DFT results

Formula & Symmetry & Theory & Calculated lowest direct band-to-band transition energy minus band gap in DD-RSH-CAM [eV] \\
\hline
lutetium zirconium oxide (Lu$_2$ZrO$_5$) & Cmcm & DD-RSH-CAM with spin-orbit coupling & 0.14 \\
lanthanum indium sulfide (LaIn$_3$S$_6$) & P2$_1$/m & DD-RSH-CAM with spin-orbit coupling & 0.05 \\
magnesium cadmium telluride (Mg$_2$CdTe$_3$) & Cc & DD-RSH-CAM with spin-orbit coupling & 0.00 \\
Ag2CdGeTeS3 & Cm & DD-RSH-CAM with spin-orbit coupling & 0.07 \\
USb$_2$O$_6$ & C2/m & DD-RSH-CAM with spin-orbit coupling & 0.00 \\
Ba2Si5N8 & Pmn21 & DD-RSH-CAM with spin-orbit coupling & 0.00 \\
bismuth indium sulfide (Bi$_3$InS$_6$) & P2$_1$/m & DD-RSH-CAM with spin-orbit coupling & 0.00 \\
cadmium beryllium telluride (CdBeTe$_2$) & I$\bar{4}$2d & DD-RSH-CAM with spin-orbit coupling & 0.02 \\
titanium tin oxide (Ti$_2$SnO$_6$) & P$\bar{3}$1m & DD-RSH-CAM with spin-orbit coupling & 0.47 \\
zinc silicate & R$\bar{3}$ & DD-RSH-CAM with spin-orbit coupling & 0.00 \\
MgSb$_2$Se$_4$ & C2/m & DD-RSH-CAM with spin-orbit coupling & 0.10 \\
Ge$_2$As$_2$Se$_5$ & P$\bar{3}$m1 & DD-RSH-CAM with spin-orbit coupling & 0.02 \\
cristobalite-type boron arsenate & - & DD-RSH-CAM with spin-orbit coupling & 0.34 \\
scandium tungsten nitride (ScWN$_3$) & R3c & DD-RSH-CAM with spin-orbit coupling & 0.03 \\
cadmium gold aluminum selenide (Cd$_2$AuAlSe$_4$) & I$\bar{4}$2m & DD-RSH-CAM with spin-orbit coupling & 0.00 \\
tristrontium aluminate & I4/mmm & DD-RSH-CAM with spin-orbit coupling & 0.29 \\
trisodium oxybromide & Pm$\bar{3}$m & DD-RSH-CAM with spin-orbit coupling & 0.00 \\
hexagonal perovskite Ba$_5$Ta$_4$O$_{15}$ & - & DD-RSH-CAM with spin-orbit coupling & 0.00 \\
LaSBr & Pbca & DD-RSH-CAM with spin-orbit coupling & 0.04 \\
barium niobium tungsten oxide (Ba$_4$Nb$_2$WO$_{12}$) & R$\bar{3}$m & DD-RSH-CAM with spin-orbit coupling & 0.00 \\
Mg2Te3O8 & C2/c & DD-RSH-CAM with spin-orbit coupling & 0.09 \\
Be$_2$Sn$_2$As$_3$P & C2 & DD-RSH-CAM with spin-orbit coupling & 0.15 \\
magnesium cadmium zinc sulfide (MgCdZn$_2$S$_4$) & I$\bar{4}$2m & DD-RSH-CAM with spin-orbit coupling & 0.00 \\
gallium aluminum phosphide (GaAlP$_2$) & P$\bar{4}$m2 & DD-RSH-CAM with spin-orbit coupling & 0.05 \\
Ag2In2SeS3 & C2 & DD-RSH-CAM with spin-orbit coupling & 0.00 \\
sodium zinc gallium telluride (NaZn$_2$GaTe$_4$) & I$\bar{4}$2m & DD-RSH-CAM with spin-orbit coupling & 0.00 \\
As$_2$TeSe$_2$ & C2/m & DD-RSH-CAM with spin-orbit coupling & 0.15 \\
sodium palladium oxide (Na$_2$PdO$_2$) & Immm & DD-RSH-CAM with spin-orbit coupling & 0.33 \\
Zn2SnSiP4 & I-4 & DD-RSH-CAM with spin-orbit coupling & 0.16 \\
BaCdSbF & P4/nmm & DD-RSH-CAM with spin-orbit coupling & 0.00 \\
lithium tantalum oxide (LiTaO$_2$) & P6$_3$/mmc & DD-RSH-CAM with spin-orbit coupling & 0.00 \\
cesium magnesium bromide (Cs$_4$MgBr$_6$) & R$\bar{3}$c & DD-RSH-CAM with spin-orbit coupling & 0.00 \\